Computed values

compound & space group & system & theory & E$_{vac}$ − E$_{VBM}$ [eV] \\
\hline
Si3Ge2C3 & Fmm2 & (110) surface, 9.5 Å film & vdW-DF-cx & 4.7 \\
monoclinic GeSiN$_{2}$O & Cc & (010) surface plane, 5.6 Å film & DFT (LDA) & 6.6 \\